Simulation summary

Ca2InRuO6 (C2/m) was studied in r2SCAN with spin–orbit coupling, where its orbital moment per Ru atom for M ∥ [−0.02 1 0.14] equals -0.019 μB and its orbital moment per Ru atom for M ∥ [0.58 −0.05 1] equals -0.018 μB. GaNiFeNb (I-4m2) was studied in r2SCAN with spin–orbit coupling, where its Fe orbital moment for magnetization along the a axis equals 0.033 μB. Within r2SCAN with spin–orbit coupling, CaCo2Zn (R3m) is found to have a m_orb(Ca) for M ∥ c of 0.000 μB, a m_orb(Zn) for M ∥ c of -0.003 μB, a Ca orbital moment for magnetization along the a axis of -0.004 μB and a Zn orbital moment for magnetization along the a axis of -0.001 μB. AlFePt2 (I4/mmm) was studied in r2SCAN with spin–orbit coupling, where its m_orb(Pt) for M ∥ c equals 0.037 μB, its m_orb(Fe) for M ∥ c equals 0.052 μB, its m_orb(Al) for M ∥ c equals -0.001 μB, its Fe orbital moment for magnetization along the a axis equals 0.032 μB and its Al orbital moment for magnetization along the a axis equals -0.002 μB. Ti3MnCu2Se8 (R-3m) was studied in r2SCAN with spin–orbit coupling, where its m_orb(Mn) for M ∥ c equals 0.016 μB and its Mn orbital moment for magnetization along the a axis equals 0.017 μB. Al2ZnFeLa (P4/mmm) was studied in r2SCAN with spin–orbit coupling, where its m_orb(Fe) for M ∥ c equals 0.051 μB and its Fe orbital moment for magnetization along the a axis equals 0.052 μB. SnCoFeZr (F-43m) was studied in r2SCAN with spin–orbit coupling, where its m_orb(Fe) for M ∥ c equals 0.041 μB and its Fe orbital moment for magnetization along the a axis equals 0.046 μB. RbMnP (P4/nmm) was studied in r2SCAN with spin–orbit coupling, where its m_orb(Mn) for M ∥ c equals 0.007 μB and its Mn orbital moment for magnetization along the a axis equals 0.006 μB. RhCo2W (Amm2) was studied in r2SCAN with spin–orbit coupling, where its m_orb(Rh) for M ∥ c equals 0.007 μB and its orbital magnetic moment of rhodium with spins along the b axis equals 0.006 μB. Within r2SCAN with spin–orbit coupling, CoMnW (Imma) is found to have an orbital magnetic moment of manganese with spins along the b axis of 0.016 μB. Within r2SCAN with spin–orbit coupling, Ru5MnZr2B2 (P4/mbm) is found to have a m_orb(Mn) for M ∥ c of 0.018 μB and a Mn orbital moment for magnetization along the a axis of 0.022 μB. Within r2SCAN with spin–orbit coupling, MnFe2Sb (Fm-3m) is found to have a m_orb(Fe) for M ∥ c of 0.069 μB, a m_orb(Mn) for M ∥ c of 0.026 μB, a Fe orbital moment for magnetization along the a axis of 0.065 μB and a Mn orbital moment for magnetization along the a axis of 0.020 μB. Ga3MnSc3Si2 (P-62m) was studied in r2SCAN with spin–orbit coupling, where its m_orb(Mn) for M ∥ c equals 0.024 μB and its Mn orbital moment for magnetization along the a axis equals 0.017 μB. Within r2SCAN with spin–orbit coupling, AlZnFe2 (Cmmm) is found to have a Fe orbital moment for magnetization along the a axis of 0.063 μB, a Zn orbital moment for magnetization along the a axis of -0.003 μB, an orbital magnetic moment of iron with spins along the b axis of 0.060 μB and an orbital magnetic moment of zinc with spins along the b axis of -0.003 μB. Within r2SCAN with spin–orbit coupling, Fe3Co (P-1) is found to have an orbital moment per Co atom for M ∥ [−0.14 1 −0.95] of 0.072 μB and an orbital moment per Co atom for M ∥ [−0.18 0.89 1] of 0.070 μB. Within r2SCAN with spin–orbit coupling, Ir2Rh3V3 (Immm) is found to have a m_orb(Ir) for M ∥ c of 0.009 μB and an orbital magnetic moment of iridium with spins along the b axis of 0.021 μB. Within r2SCAN with spin–orbit coupling, Fe5MnV6 (Immm) is found to have a Mn orbital moment for magnetization along the a axis of 0.012 μB and an orbital magnetic moment of manganese with spins along the b axis of 0.012 μB. Within r2SCAN with spin–orbit coupling, SrMnAsF (P4/nmm) is found to have a m_orb(Mn) for M ∥ c of 0.017 μB and a Mn orbital moment for magnetization along the a axis of 0.014 μB. AlIrCrTi (F-43m) was studied in r2SCAN with spin–orbit coupling, where its orbital moment μL of Cr with magnetisation parallel to [1 −1 1] equals 0.067 μB, its orbital moment μL of Ti with magnetisation parallel to [110] equals -0.008 μB and its orbital moment μL of Cr with magnetisation parallel to [110] equals 0.057 μB. Within r2SCAN with spin–orbit coupling, CrTiSi (Pnma) is found to have a Cr orbital moment for magnetization along the a axis of -0.010 μB and a m_orb(Cr) for M ∥ c of -0.012 μB. Mn2CrGeN (P-4m2) was studied in r2SCAN with spin–orbit coupling, where its m_orb(Cr) for M ∥ c equals -0.005 μB, its m_orb(Mn) for M ∥ c equals 0.004 μB and its Mn orbital moment for magnetization along the a axis equals 0.012 μB. CaMnOSe (Cmc21) was studied in r2SCAN with spin–orbit coupling, where its m_orb(Mn) for M ∥ c equals 0.009 μB and its orbital magnetic moment of manganese with spins along the b axis equals 0.006 μB. Within r2SCAN with spin–orbit coupling, TlMnB2O6 (P-1) is found to have an orbital moment per Mn atom for M ∥ [1 0.79 0.14] of -0.004 μB. Fe3MnSi4 (R3) was studied in r2SCAN with spin–orbit coupling, where its m_orb(Mn) for M ∥ c equals 0.030 μB, its m_orb(Fe) for M ∥ c equals 0.035 μB, its Mn orbital moment for magnetization along the a axis equals 0.026 μB and its Fe orbital moment for magnetization along the a axis equals 0.029 μB. Within r2SCAN with spin–orbit coupling, PdCo5 (C2/m) is found to have an orbital moment per Pd atom for M ∥ [−0.55 0 1] of 0.028 μB and an orbital magnetic moment of palladium with spins along the b axis of 0.028 μB. Mn5Nb4Sc (P4/mmm) was studied in r2SCAN with spin–orbit coupling, where its m_orb(Sc) for M ∥ c equals 0.004 μB. Within r2SCAN with spin–orbit coupling, FePdSbO6 (P-31c) is found to have a m_orb(Fe) for M ∥ c of 0.015 μB and an orbital moment μL of Fe with magnetisation parallel to [1 −1 0] of 0.020 μB. Within r2SCAN with spin–orbit coupling, MnNi12Sb3 (P4/mmm) is found to have a m_orb(Mn) for M ∥ c of 0.015 μB and a Mn orbital moment for magnetization along the a axis of 0.016 μB. Ti2CrS6 (C2/m) was studied in r2SCAN with spin–orbit coupling, where its orbital moment μL of Cr with magnetisation parallel to [2 0 −3] equals -0.022 μB and its orbital magnetic moment of chromium with spins along the b axis equals -0.015 μB. Within r2SCAN with spin–orbit coupling, Pd2RhFe2 (C2/m) is found to have an orbital moment per Fe atom for M ∥ [1 0 0.44] of 0.066 μB, an orbital moment per Rh atom for M ∥ [1 0 0.44] of 0.069 μB, an orbital moment per Pd atom for M ∥ [1 0 0.44] of 0.037 μB, an orbital magnetic moment of iron with spins along the b axis of 0.060 μB, an orbital magnetic moment of rhodium with spins along the b axis of 0.064 μB and an orbital magnetic moment of palladium with spins along the b axis of 0.033 μB. Within r2SCAN with spin–orbit coupling, Fe5WV6 (Immm) is found to have a m_orb(W) for M ∥ c of -0.015 μB and an orbital magnetic moment of tungsten with spins along the b axis of -0.014 μB. PdNi15Co4 (P4/mmm) was studied in r2SCAN with spin–orbit coupling, where its m_orb(Pd) for M ∥ c equals 0.025 μB and its Pd orbital moment for magnetization along the a axis equals 0.023 μB.